Computed values

At the mBEEF level, a neutral C-on-N antisite defect (C(N)) (next to 2 Hf and 4 Nb) in C2 Hf1 N2 Nb3 [Cm] (supercell of 32 atoms) shows a density of states N(E) averaged over approximately E_F ± 0.4 eV of 0.348 states/eV per atom.
According to r2SCAN meta-GGA, a Hf1 N2 Zn1(110) slab [I-42d] (8.3 Å slab) has an IP of 4.02 eV.
At the r²SCAN+D3(BJ) level, ZnSbI [Cmcm] shows an a-axis length of 4.598 Å, a unit cell dimension b of 21.16 Å and a lattice parameter c of 4.169 Å.
At the PBEsol+DMFT level, a substitutional Al impurity at the B site (Al(B)) in nickel monoboride [C2/c] (1 in every 16 substituted) shows a largest screened d-shell local moment in the paramagnetic phase of 0.068 μ_B and a largest instantaneous d-shell moment m_inst of 1.062 μ_B.
At the HSE06 hybrid DFT level, a substitutional Nb impurity at the vanadium site (Nb(V)) in Cr1 V3 Zr2 [R-3m] (1 in every 12 substituted) shows an energy of substitution of 0.12 eV.
At the HSE06 hybrid DFT level, Cl1 Cs1 H1 Rb1 [R3m] shows a theoretical widest DOS gap near the Fermi level E_F of 4.301 eV and a theoretical gap between the highest occupied and lowest unoccupied levels of 4.301 eV.
According to DFT (PBEsol), an Al3 As5 B2(11-20) slab [R3m] (3.7 Å slab) has an electron affinity χ of 4.31 eV.
At the PET-OMAD-S (machine-learned potential) level, Au4 Mg1 Ti1 [P4/mmm] shows a cell volume per atom of 16.7 A^3/atom.
At the HSE06 hybrid DFT level, a substitutional La impurity at the Eu site (La(Eu)) in Al4 Eu1 Ir1 Si2 [P4/mmm] (1 in every 4 substituted) shows an energy of substitution of -0.74 eV.
At the HSE06 hybrid DFT level, a neutral Si-on-Ge antisite defect (Si(Ge)) in Ge1 N2 O1 Si1 [Pmm2] (supercell of 40 atoms) shows a theoretical widest DOS gap near the Fermi level E_F of 5.340 eV and a theoretical gap between the highest occupied and lowest unoccupied levels of 5.340 eV.
According to DFT (PBEsol), Bi2 La1 Y1 [R-3m] has a stiffness matrix element C13 of 44.21 GPa, a stiffness matrix element C33 of 79.19 GPa, a stiffness matrix element C44 of 46.79 GPa, a Poisson's ratio ν_H in the Hill approximation of 0.273, a v_L (polycrystal) of 3.423 km/s and a polycrystalline shear wave velocity of 1.912 km/s.
At the r2SCAN meta-GGA level, a neutral vacancy on the Pt sublattice (v(Pt)) in Nb6 Pt1 V1 [I4/mmm] (32 atoms per supercell, pure elements as reference) shows a ΔE_f of 4.23 eV.
At the DFT (PBEsol) level, a free-standing 2D crystal of Hf1 Se4 Ti1 shows a theoretical band gap of 0.00 eV.
According to r²SCAN+rVV10, Fe2 Mn1 Ni1 [P3m1] has an E_f of 0.12 eV per atom.
According to r²SCAN+SOC, Ag3 Pd1 Sb4 Sr2 [P-4m2] has an E_f of -0.54 eV per atom.
At the DFT (PBEsol) level, a Sb2 Sc2 Y1 Zr1(100) slab [I4mm] (4.2 Å slab) shows a density of states N(E) averaged over approximately E_F ± 0.2 eV of 1.775 states/eV per atom.
At the r²SCAN-L level, Mo2 Sb3 [C2/m] shows a density of states N(E) averaged over approximately E_F ± 0.2 eV of 0.422 states/eV per atom.
According to N12, a sheet of TaSn3S4Se4 [Pm] (2 layers) (remark: doubtful) has a WF of 5.21 eV.
According to HSE06 hybrid DFT, the (100) surface of CsKS [P4/nmm] (15.1 Å film) has a mean distance to the closest neighbouring atom of 3.184 Å, a film thickness (nucleus to nucleus) of 13.39 Å and a minimum atomic pair distance r_min of 3.015 Å.
At the HSE06 hybrid DFT level, a Mo1 W6(010) slab [Fmmm] (8.9 Å slab) (remark: doubtful: it includes the strain energy of another functional's geometry) shows a specific surface energy of 3.76 J m-2.
At the r2SCAN meta-GGA level, a neutral vacancy on the Sn sublattice (V(Sn)) (site 2 of 3) in Ca2 Co1 Sn8 [P4/mmm] (33 atoms per supercell, pure elements as reference) shows a ΔE_f of 0.32 eV.
At the HSE06 hybrid DFT level, a Ru1 Ta1 V2(110) slab [F-43m] (4.3 Å slab) (remark: doubtful) shows a density of states N(E) averaged over approximately E_F ± 0.2 eV of 0.677 states/eV per atom.
According to MS0, a substitutional In impurity at the Pd site (In(Pd)) in As8 Pd3 Rh1 [R-3] (1 in every 6 substituted) has a density of states N(E) averaged over approximately E_F ± 0.4 eV of 0.321 states/eV per atom.
At the vdW-DF level, YScMn2CSi2 [Cm] shows a density of states N(E) averaged over approximately E_F ± 0.4 eV of 0.640 states/eV per atom, a spin polarisation near the Fermi level of 4.29 % and a largest local magnetic moment (spin contribution) of 1.176 μ_B.